Task: estimate the HSE06 ΔSCF on r2SCAN+rVV10 geometries result for a surface Al atom (bonded to 3 N, and to C of the adsorbate; 0.2 Å above the adsorbate-free surface's top heavy atom) beside reacted SiMe4 (split into C3H9Si (on Al and N) and CH3 (on Al)) on bare AlN(10-10) (coverage 1.08 per nm²) (remark: its lab check passed, but had no case like this; other products may be lower).
Answer: ΔBE(Al 2p3/2) vs. the substrate peak 0.34 eV

Task: estimate the RPBE//rev-vdW-DF2 result for the reaction SiHF3* → SiHF2* + F* on Si-terminated CoSi2(111) (remark: not checked against measurements).
Answer: ΔEr (each adsorbed species calculated separately) -0.01 eV

Q: What does RPBE ΔSCF on r2SCAN+rVV10 geometries give for an I atom (bonded to Ti, and to Ru of the surface) of intact adsorbed TiI4 on RuAl(110) (clean surface) (coverage 1.00 per nm²) (remark: not checked against measurements; partly dissociated, with a bond stretched by over 18%; at best metastable, as a reacted form is lower)?
A: The core-level I 3d5/2 binding-energy shift (relative to I bonded to Ti in gaseous titanium tetraiodide, after adding the adsorbate-free surface's work function) is -1.93 eV.

Task: estimate the optB88-vdW on rev-vdW-DF2 geometries result for an ordered monolayer of the carboxylic acid C13H10O2 (R-COOH → RCOO* + ½ H2, R = biphenyl-4-yl) on bare TiN(100) (4.48 molecules per nm², 2 per cell) (remark: this kind of calculation missed its lab check; such changes were mostly too negative; noisy by about 0.05 eV).
Answer: work-function modification Δϕ due to the coating -0.17 eV

Task: estimate the a collision-limit estimate on CCSD(T)//PBE0-D3(BJ) result for the gas-phase reaction GaCpMe2 → GaCpMe + Me (remark: not checked against measurements).
Answer: log10 of the upper limit to the high-pressure-limit rate constant (s⁻¹) at 200 °C -15.4, log10 of the upper limit to the high-pressure-limit rate constant (s⁻¹) at 300 °C -9.5 and log10 of the upper limit to the high-pressure-limit rate constant (s⁻¹) at 400 °C -5.3

Q: What does r2SCAN+rVV10 give for polar orthorhombic (Pca21) HfO2 ((001) film at -3% biaxial strain, lowest unconstrained path found for polarization reversal in 32 formula units)?
A: The cell volume per cation at the saddle point is 31.83 Å3 and the computed band-gap energy (at the transition state) is 4.93 eV.

Q: What does r2SCAN + T-matrix and Boltzmann transport give for Gd_Si in 3C-SiC (F-43m, No. 216) (charge -1, no free-carrier scattering, 1e20 defects/cm³) (remark: this method missed its lab check on dopants that give free carriers; the defect's scattering is probably a little low)?
A: The κ_lat at 300 K with the defect modeled as a pure force-constant perturbation is 245 W/(m K).

Q: What does HSE06 hybrid DFT give for P_S in zinc-blende ZnS (F-43m, No. 216) (in its lowest form at each charge) (remark: not checked against measurements)?
A: The ΔEf (q = 0) at a hydrostatic volume change ΔV/V0 = -1.5% is 24 meV, the ΔEf (q = 0) at a hydrostatic volume change ΔV/V0 = +1.5% is -25 meV, the formation energy shift for q = 0 under -2% in-plane biaxial strain on (001), energetically preferred orientation is -28 meV, the formation energy shift for q = 0 under +2% in-plane biaxial strain on (001), energetically preferred orientation is -77 meV, the formation enthalpy change of the defect in charge state 0 with uniaxial loading along [110] to -1% strain, preferred orientation is -22 meV and the formation enthalpy change of the defect in charge state 0 with uniaxial loading along [110] to +1% strain, preferred orientation is -20 meV.

Task: estimate the RPBE on rescaled r2SCAN geometries result for H trapped at a vacancy of C in HfC (Fm-3m) (remark: not checked against measurements).
Answer: log₁₀(N_vac/N_host) for a trapped H fraction of 0.5 at T = 100 °C -23.3, log₁₀(N_vac/N_host) for a trapped H fraction of 0.5 at T = 400 °C -12.8 and log₁₀(N_vac/N_host) for a trapped H fraction of 0.5 at T = 800 °C -8.1

Task: estimate the r2SCAN+rVV10 result for polar orthorhombic (Pca21) Hf0.5Zr0.5O2 with Ce on 6.25% of the cation sites ((001) film at -1% biaxial strain, one quasi-random Hf15Zr15Ce2O64 cell, single domain, axis 1 the long one and 3 along the polarization as counted from fluorite).
Answer: electronic (clamped-ion) part of the piezoelectric coefficient e33 0.66 C m⁻², relaxed-ion minus clamped-ion piezoelectric constant e33 -1.96 C m⁻² and clamped-ion C33 439 GPa

Q: What does r2SCAN meta-GGA give for Cu-site Ni at the energy barrier top for 1/6[11-2] shear on (111) in cubic Cu (Fm-3m, No. 225) (remark: not checked against measurements)?
A: The E_seg at the site nearest the fault plane, negative for binding is 0.030 eV, the segregation energy at the lowest-energy site near the fault (negative = bound) is -0.004 eV and the Δγ per 1% of sites (dilute random solution estimate) is 1.2 mJ/m².

Q: What does detailed balance with unit sticking on rev-vdW-DF2 give for CH3CH2CH2CH3 adsorbed on the Ni(111) surface (remark: this method missed its lab check on binding energies)?
A: The log10(kd/s⁻¹) for desorption at 200 °C is 10.9, the log10(kd/s⁻¹) for desorption at 300 °C is 11.7 and the log10(kd/s⁻¹) for desorption at 400 °C is 12.2.

Q: What does HSE06 (partly with r2SCAN force constants) + T-matrix and Boltzmann transport give for Sb_Ga in zinc-blende GaAs (F-43m, No. 216) (neutral, 1e20 defects/cm³) (remark: the same calculation in r2SCAN missed its lab check; rough, as its electronic state depends on the k-points; the force constants are rough)?
A: The average phonon-defect scattering rate at 0.5 THz is 1.4 ns⁻¹, the average phonon-defect scattering rate at 1 THz is 140 ns⁻¹, the average phonon-defect scattering rate at 1.5 THz is 130 ns⁻¹, the average phonon-defect scattering rate at 2 THz is 110 ns⁻¹, the average phonon-defect scattering rate at 3 THz is 59 ns⁻¹ and the average phonon-defect scattering rate at 4 THz is 13 ns⁻¹.

Task: estimate the optB88-vdW//r2SCAN+rVV10 result for the reaction O-H* + Hf(NMe2)4 → O-Hf(NMe2)3* + HNMe2 (Hf(NMe2)4 = tetrakis(dimethylamido)hafnium) at a full inhibitor layer of aniline (bound by aniline + OH* → C6H6N* + H2O; 2.7 per nm²), less one molecule per cell, on a-TiO2 (4.1 OH/nm²) (1.46 nm² cell) (remark: not checked against measurements; from a constrained structure, not a true saddle; one patch of a glass that a learned potential made).
Answer: transition-state energy referenced to the reactants at infinite separation -1.80 eV, reaction barrier from the adsorbed state 0.63 eV and ΔE‡ shift of the TS level by the inhibitor (inhibited − uninhibited, best site on each) 0.38 eV

Q: What does ωB97X-D3(BJ) give for gaseous V(OMe)4⁻ (triplet, anion of: tetramethoxovanadium)?
A: The V–O interatomic distance (central atom to ligand) is 1.888 Å, the O-V-O bond angle (min.) is 106 ° and the largest oxygen–vanadium–oxygen bond angle is 115 °.

Task: estimate the LAK on r2SCAN geometries result for an O atom (bonded to 2 In and 1 Ga; 3.29 Å from the defect) at interstitial H (charge -1; as H on metal; nearest metals Zn at 1.6 Å, Ga at 1.8 Å, In at 3.1 Å, Ga at 3.2 Å and Ga at 3.2 Å) in amorphous In-Ga-Zn oxide (In:Ga:Zn = 1:2:1) (remark: such values missed their lab check; a learned potential made the glass; usually not the lowest form at this charge).
Answer: ¹⁷O quadrupolar coupling constant C_Q 4.76 MHz

Task: estimate the RPBE-D3//r2SCAN+rVV10 result for octafluorocyclobutane adsorbed on Si0.5Ge0.5(100), with OH on each dimer's Si and H on its Ge, on alternate sides of the row (coverage 0.82 per nm², intact) (remark: not checked against measurements; one random arrangement of the alloy).
Answer: E_slab+ads − E_slab − E_ads,free -0.22 eV

Q: What does r2SCAN (VASP) give for CsCl-type NiAl (remark: not checked against measurements)?
A: The ρ₀λ figure of merit in the constant-mean-free-path approximation is 7.28 ×10⁻¹⁶ Ω m².

Task: estimate the r2SCAN+rVV10 result for Zr-doped Pca21 HfO2, 75% of cation sites, with (010)-layered dopants occupying adjacent cation planes in sequence (stress-free, Zr24Hf8O64 cell).
Answer: mean Born dynamical charge of Zr 5.35 e, mean Born dynamical charge of Hf 5.29 e and mean Born dynamical charge of O -2.67 e

Q: What does harmonic transition-state theory on RPBE//rev-vdW-DF2 give for scission of surface-bound RhCl(CO) into surface-bound RhCl and CO on Rh(111) predosed with Cl to 3.0 atoms/nm² (1.01 nm² cell) (remark: the saddle has no imaginary mode on a rigid slab)?
A: The log10 of the rate constant of the forward reaction in s⁻¹ at 200 °C is 3.7, the log10 of the rate constant of the forward reaction in s⁻¹ at 300 °C is 5.2, the log10 of the rate constant of the forward reaction in s⁻¹ at 400 °C is 6.3 and the log₁₀(k_−1/s⁻¹), reverse step, per site with θ = 1 for each reacting adsorbate, T = 300 °C is 9.3.

Q: What does DFT-LDA give for a perovskite cell of 8 SrHfO3 units with 2 of its strontium atoms replaced by barium (one quasi-random cell, stress-free, space group P21/m, pseudocubic axes a ≤ b ≤ c, single domain at 0 K and fixed strain) (remark: the same calculation in r2SCAN+rVV10 missed its lab check)?
A: The ⟨εs⟩ is 31.0, the total (electronic + ionic) dielectric constant along a is 31.8, the static dielectric constant along b is 32.8 and the zero-frequency relative permittivity for E ∥ c is 28.5.

Task: estimate the r2SCAN-D4/SMD//B3LYP-D4 result for the aqueous cleavage of the Zr-O bond of Zr(OH)3-OZr(OH)3 (a cluster model of ZrO2) by NH3 (3 further explicit waters, etchant at 1 mol/L, a path on which the metal first binds the new group) (remark: this method missed its lab check; the change with temperature is unreliable; the metal has fewer neighbors than in many solids, so may react far more easily than its film; the metal may hold too few waters; ωB97M-V's barriers on metals are below measured ones; forms with a further bridge, which can be much lower, were left out).
Answer: log10 of the pseudo-first-order Eyring rate constant per bond in s⁻¹ at 80 °C and 1 mol/L etchant 3.8

Task: estimate the ωB97X-D3(BJ) result for gaseous Zn(OSiMe3) (name: (trimethylsiloxo)zinc).
Answer: energy of zero-point vibrations 3.135 eV

Task: estimate the PBEsol on rescaled r2SCAN geometries result for the V_Al–S complex in tetragonal TiAl (P4/mmm, No. 123) (S next to 8 Ti and 4 Al, including the vacancy's formation, S taken from S2 gas, removed Al referred to the pure element) (remark: not checked against measurements; run without spin, though r2SCAN would give the crystal moments).
Answer: solution energy without ZPE correction -0.81 eV and solution energy E_sol with r²SCAN ZPE -0.81 eV